DFT results

1. V8O15 (P-1, no. 2): r²SCAN+U heat of formation -2.48 eV per atom; vs experiment: formation enthalpy -5526.2 kJ/mol (298 K)
2. Y2Zn15Ga2 (R-3m): r2SCAN meta-GGA heat of formation -0.28 eV per atom
3. Ti2CdN (P6_3/mmc, no. 194): r2SCAN meta-GGA heat of formation -1.11 eV per atom
4. zincblende beryllium polonide (F-43m, no. 216): r2SCAN meta-GGA heat of formation -0.13 eV per atom
5. Ge3Te4 (R-3m, no. 166): vdW-DF3-opt2 heat of formation -0.06 eV per atom
6. K5NbO5 (Pbcm, no. 57): r2SCAN meta-GGA heat of formation -2.07 eV per atom
7. Er2NiSn6 (Cmmm, no. 65): r2SCAN meta-GGA heat of formation -0.46 eV per atom
8. Li2B3O4F3 (P2_12_12_1, no. 19): r²SCAN+rVV10 heat of formation -2.85 eV per atom
9. B27 titanium monosilicide: r2SCAN meta-GGA heat of formation -0.79 eV per atom; vs experiment: formation enthalpy -39.2 kcal/mol (298 K)
10. Bi2In4O9 (Pbam, no. 55): r2SCAN meta-GGA heat of formation -1.59 eV per atom
11. BiRhTe (P2_13, no. 198): r2SCAN meta-GGA heat of formation -0.42 eV per atom
12. half-Heusler ZrCoBi: r2SCAN meta-GGA heat of formation -0.42 eV per atom